Computed values

| formula | space group | functional | remark | magnetic moment per atom [μB/atom] |
|---|---|---|---|---|
| V2WO6 | P-31m | r2SCAN+U | the magnetic order is undecided | 0.0 |
| RbKSi6As6 | Pm | r2SCAN+rVV10 | - | 0.0 |
| tetragonal FeF<sub>5</sub> | I4/m, no. 87 | r2SCAN+U | the magnetic order is undecided | 0.6 |
| Sc3As2Te | P63/mmc | r²SCAN | - | 0.0 |
| rhombohedral MoW<sub>6</sub> | R-3m, no. 166 | r2SCAN+D4 | - | 0.0 |
| orthorhombic CuNa<sub>5</sub>Sb<sub>2</sub> | Pmma, no. 51 | HSE06+D3 | - | 0.0 |
| monoclinic BiInLaSb | C2/m, no. 12 | r2SCAN+rVV10 | - | 0.0 |
| Fe3Co2NiSi2 | P-4m2 | r²SCAN | - | 1.4 |
| tetragonal MoVCaSrO<sub>6</sub> | P4<sub>2</sub>, no. 77 | r²SCAN | - | 0.0 |
| rhombohedral TlKSe | R3m, no. 160 | r2SCAN+rVV10 | - | 0.0 |
| rhombohedral Ge<sub>31</sub>Si | R-3m, no. 166 | r²SCAN | - | 0.0 |
| trigonal V<sub>3</sub>Hf<sub>4</sub>C<sub>3</sub>Cl<sub>7</sub>F | P3m1, no. 156 | r²SCAN | - | 0.0 |
| orthorhombic Ru<sub>2</sub>Pb<sub>2</sub>O<sub>7</sub> | Ima2, no. 46 | r²SCAN | - | 0.0 |
| triclinic W<sub>2</sub>KSbO<sub>8</sub> | P1, no. 1 | r2SCAN+rVV10 | - | 0.0 |
| tetragonal Ti<sub>2</sub>Ba<sub>2</sub>O<sub>5</sub> | P4/mmm, no. 123 | r²SCAN | - | 0.0 |
| CaCr2O4 | Fd-3m | r2SCAN+U | - | 0.9 |
| hexagonal BiPtK | P-6m2, no. 187 | r2SCAN+rVV10 | - | 0.0 |
| tetragonal HfZrO<sub>4</sub> (HZO) | P-4m2, no. 115 | HSE06 | - | 0.0 |
| BaPbNbVO6 | F-43m | r²SCAN | - | 0.0 |
| monoclinic SnZnCd<sub>4</sub>Cs<sub>2</sub>Se<sub>8</sub> | C2/c, no. 15 | r2SCAN+rVV10 | - | 0.0 |
| Zr4CN3 | P3m1 | r²SCAN | - | 0.0 |
| orthorhombic Sn<sub>4</sub>CaTe<sub>5</sub> | Cmmm, no. 65 | r2SCAN+rVV10 | - | 0.0 |
| rhombohedral NbKS<sub>2</sub> | R3m, no. 160 | r²SCAN | - | 0.0 |
| monoclinic LiNaKAs | P2<sub>1</sub>/m, no. 11 | r²SCAN | - | 0.0 |
| hexagonal WVSe<sub>2</sub>S<sub>2</sub> | P-6m2, no. 187 | r2SCAN+rVV10 | the magnetic order is undecided | 0.2 |
| Mo2P4O15 | P21 | r2SCAN+U | - | 0.0 |
| Li2SiS3 | Imm2 | HSE06 | - | 0.0 |
| orthorhombic V<sub>4</sub>CeO<sub>12</sub> | Pbcn, no. 60 | r²SCAN | - | 0.0 |
| rhombohedral Mg<sub>4</sub>Ca<sub>3</sub>Li<sub>2</sub>C<sub>6</sub>P<sub>5</sub> | R3m, no. 160 | r²SCAN | - | 0.0 |
| tetragonal Al<sub>4</sub>Ga<sub>4</sub>Fe<sub>17</sub>V<sub>7</sub> | I4/mmm, no. 139 | r²SCAN | the magnetic order is undecided | 0.1 |
| cubic PdSr<sub>2</sub>Ba<sub>6</sub> | Fm-3m, no. 225 | r2SCAN+rVV10 | the magnetic order is undecided | 0.1 |
| B19 AuCd | Pmma | r²SCAN | - | 0.0 |